Simulation summary

1. HfPtS<sub>4</sub> (P2/m, #10): LDA calculated band gap 0.5 eV
2. NTi (P6<sub>3</sub>/mmc, #194), lattice fixed to that of HfN: PBEsol calculated band gap 0.0 eV [expt.: unstrained NTi (rock-salt (B1), Fm-3m): band gap = 0 eV (a metal, no gap)]
3. SnNb2S6 (P-3m1): PBE+D3(BJ) calculated band gap 0.0 eV
4. HfS<sub>4</sub>W (P-4m2, #115): WC calculated band gap 0.0 eV
5. AlGa<sub>2</sub>InO<sub>6</sub> (R3, #146), R3-ordered, unlike-pair fraction 42%: PBE+D3(BJ) calculated band gap 2.5 eV
6. O<sub>6</sub>Si<sub>2</sub>Ti (C222, #21): BLYP calculated band gap 3.9 eV
7. GeSi<sub>2</sub> (I-4m2, #119), +1% uniaxial strain parallel to [001]: GW (G₀W₀@PBE) calculated band gap 1.0 eV
8. Hg<sub>3</sub>STe<sub>2</sub> (I4/mmm, #139), external pressure of 3 GPa: r2SCAN+rVV10 calculated band gap 0.0 eV
9. Nb<sub>2</sub>O<sub>5</sub> (Pmmn, #59), (010)-plane biaxial strain: -3%: LDA calculated band gap 1.9 eV [expt.: unstrained Nb2O5 (phase not stated): band gap = 3.4 eV (approximate)]
10. Pb (Fm-3m, #225), external pressure of 3 GPa: r2SCAN calculated band gap 0.0 eV [expt.: Pb (Fm-3m) at ambient pressure: band gap = 0 eV (a metal, no gap)]
11. rock-salt HfN (Fm-3m, #225), (001) biaxial strain, ε<sub>∥</sub> = +2.4%, ε<sub>⊥</sub> = 0: WC calculated band gap 0.0 eV [expt.: unstrained HfN (Fm-3m): band gap = 0 eV (a metal, no gap)]
12. InN<sub>2</sub>Y (P-3m1, #164), external pressure of 6 GPa: HSE06@PBE calculated band gap 1.9 eV